Calculated properties

1. beta-silicon nitride, carbon on the silicon site neighboring boron on the silicon site (C(Si)–B(Si)): r2SCAN meta-GGA (remark: some electrons of B_Si–C_Si(-4) may be the host's own; B_Si–C_Si(-4) may not be converged) pairing energy ((B(Si)–C(Si))′′′′ from B(Si)′ + C(Si)′′′, positive = bound) -0.72 eV